Calculated properties

When PbTa2 (I4/mmm, No. 139) is calculated with r2SCAN, the D(E) averaged from about 0.2 eV below to about 0.2 eV above E_F is 0.363 states/eV per atom and the Fermi-surface average of v_F is 5.571 10⁵ m/s.
We ran rev-vdW-DF2 on AsSCl (P3m1, No. 156) and found that its ρ_calc is 3.516 g cm⁻³, its mean nearest-neighbour distance is 2.560 Å, its cell length a is 3.620 Å, its cell length c is 5.927 Å and its mean distance between the arsenic site and the 6 closest atoms is 2.596 Å.
When IrScMgGe (F-43m, No. 216) is calculated with HSE06, the theoretical VBM–CBM gap is 0.86 eV.
We ran HSE06+D3 on MgCaAsCl (R-3m, No. 166) and found that its theoretical VBM–CBM gap is 2.68 eV.